DFT results

* ZrSSe in P2/m, sheet, 3 layers: HSE06+D3 avg. NN distance rNN 2.598 Å, vertical height h between the lowest and highest atoms 15.67 Å, average interlayer distance d 6.226 Å